Simulation summary

Calculations on Li2ZnGeO4 [Pc] with AFQMC on the volume (with the RPA's size correction and r2SCAN's curve) yield a bulk modulus from auxiliary-field quantum Monte Carlo of 96 GPa and a V<sub>AFQMC</sub> of 10.84 Å³ per atom.

Calculations on Sr<sub>3</sub>CdO<sub>4</sub> [Pm-3m, No. 221] with AFQMC on the volume (with the RPA's size correction and r2SCAN's curve) yield a bulk modulus from auxiliary-field quantum Monte Carlo of 97 GPa and a V<sub>AFQMC</sub> of 15.98 Å³ per atom.